Simulation summary

Br6CsPb2Tl (space group R3, rhombohedral) | r2SCAN+rVV10 | number of electrons in occupied 5p states per Cs atom 6.0 | barycentre of the filled part of the Cs 5p band referenced to the valence band edge Ev -7.63 eV | number of electrons in occupied 6s states per Tl atom 2.0 | barycentre of the filled part of the Tl 6s band referenced to the valence band edge Ev -4.10 eV | number of electrons in occupied 6p states per Tl atom 0.7 | number of electrons in occupied 6s states per Pb atom 2.0
BiInK2O (space group P21/m, monoclinic) | r2SCAN+rVV10 | number of electrons in occupied 3p states per K atom 6.0 | barycentre of the filled part of the K 3p band referenced to the valence band edge Ev -14.56 eV | number of electrons in occupied 5s states per In atom 1.0 | barycentre of the filled part of the In 5s band referenced to the valence band edge Ev -5.40 eV | number of electrons in occupied 5p states per In atom 1.5 | barycentre of the filled part of the In 5p band referenced to the valence band edge Ev -3.57 eV